{"formula": "electron-induced dipolar dissociation of gaseous YBr3 into Br⁻ and YBr2⁺", "xc": "CCSD(T)//ωB97X-D3(BJ)", "remark": "not checked against measurements", "thermodynamic threshold energy at 0 K [eV]": 7.99}
{"formula": "molybdenum adatoms on the (110) face of molybdenum", "case": "1.12 nm² surface supercell", "xc": "rev-vdW-DF2", "remark": "lies above a mixture of thinner and denser layers in rev-vdW-DF2", "electron work function at a surface coverage of 8.9 nm⁻² [eV]": 4.33, "adsorbate Bader charge, averaged over the adlayer, at 8.9 adsorbates/nm² [e]": -0.08, "electron work function at a surface coverage of 10.7 nm⁻² [eV]": 4.49, "adsorbate Bader charge, averaged over the adlayer, at 10.7 adsorbates/nm² [e]": -0.08, "electron work function at a surface coverage of 12.5 nm⁻² [eV]": 4.59, "adsorbate Bader charge, averaged over the adlayer, at 12.5 adsorbates/nm² [e]": -0.08}
{"formula": "gas-phase reaction InCl2(hfac) → InCl2 + hfac", "case": "hfac: hexafluoroacetylacetonato", "xc": "a collision-limit estimate on PBE0-D3(BJ)", "remark": "not checked against measurements", "log10 k_∞ (s⁻¹), upper bound, 200 °C": -18.2, "log10 k_∞ (s⁻¹), upper bound, 300 °C": -11.3, "log10 k_∞ (s⁻¹), upper bound, 400 °C": -6.5}
{"formula": "chlorine-passivated Si0.5Ge0.5(100)-(2×1) surface with a single Cl on every dimer atom", "case": "reaction SiHCl3 → SiHCl2* + Cl* (opening one of the surface's Si-Ge bonds), supercell area 1.22 nm², p_gas = 10 Pa", "xc": "transition-state theory on HSE06-D3(BJ)//r2SCAN+rVV10", "remark": "r2SCAN+rVV10 missed its lab check on sticking probabilities; a lower path may exist; one random arrangement of the alloy; with estimated vibrations", "common logarithm of the forward reaction rate coefficient (per second, from the adsorbed state) at 250 °C": -14.2}
{"formula": "hydroxylated monoclinic HfO2(-111), with 2.3 terminal OH and 2.3 bridging OH per nm²", "case": "C atom (bonded to O and 2 C, and to O of the surface) of intact adsorbed hexafluoroacetylacetone (enol), coverage 0.76 per nm²", "xc": "r2SCAN+rVV10", "remark": "at best metastable, as a reacted form is lower; a bond of the surface opens", "carbon–oxygen bond length [Å]": 1.43, "smallest bonded C–C distance [Å]": 1.51, "longest C–C bond [Å]": 1.56, "C–O bond length to the surface [Å]": 1.38, "vertical offset Δz from the highest non-H atom of the pre-adsorption surface [Å]": 0.8}
{"formula": "a-SiO2 with 4.1 OH/nm²", "case": "reaction O-H* + O-Zr(NMe2)3* → (O)2Zr(NMe2)2* + HNMe2 (later ligand exchange; following O-H* + Zr(NMe2)4 → O-Zr(NMe2)3* + HNMe2; the grafted Zr is bonded to one O of the surface), surface cell area 1.45 nm²", "xc": "HSE06-D3(BJ)//r2SCAN+rVV10", "remark": "not checked against measurements; one patch of a glass that a learned potential made", "ΔE_r at the best site identified, products at infinite separation [eV]": -0.19}
{"formula": "hydroxylated wurtzite ZnO(0001) (5.6 bridging OH/nm²) following adsorption of 7.4 HF/nm²", "case": "surface unit cell of 1.08 nm²", "xc": "r2SCAN+rVV10", "remark": "a rebuilt layer, which a real surface needn't reach; the polar slab has an unscreened field", "mean net atomic charge (Bader) of added H with 1 O neighbours [e]": 0.65, "mean H-O bond length for added hydrogen bonded to 1 O [Å]": 0.983}
{"formula": "SiClI(ads) → SiI(ads) + Cl(ads) on hexagonal MoSi2(10-11) (Si termination)", "xc": "harmonic transition-state theory on r2SCAN+rVV10//rev-vdW-DF2", "remark": "the same calculation in rev-vdW-DF2 missed its lab check on barriers", "log10 of the reverse rate constant in s⁻¹ at 300 °C, per site at unit coverages": 4.8}